First-principles data

According to rev-vdW-DF2, BH3 adsorbed on Ir(111)-(2×2)-O with 0.25 ML O in fcc hollows (not dissociated, surface concentration 0.98E14 cm-2) (remark: at best metastable, as a reacted form is lower in r2SCAN+rVV10) has a shortest B(adsorbate)-Ir(surface) bond length of 2.08 Å.